Calculated properties

r2SCAN+rVV10, for the best-conducting or the mean polarisation predicts that TaO2 [I4_1/amd, tetragonal] has a lowest plasmon resonance energy (max-conductivity or avg. polarization) of 2.90 eV. r2SCAN, for the best-conducting or the mean polarisation gives AuNa2 [I4/mcm, tetragonal] a lowest plasmon resonance energy (max-conductivity or avg. polarization) of 7.34 eV. PBEsol, for the best-conducting or the mean polarisation gives Mg2AuAl3 [P63/mmc] (wavelength: 300, thickness: 10) a lowest plasmon resonance energy (max-conductivity or avg. polarization) of 14.40 eV. r2SCAN, for the best-conducting or the mean polarisation gives HgY2O2 [I4/mmm, tetragonal] a lowest plasmon resonance energy (max-conductivity or avg. polarization) of 3.36 eV.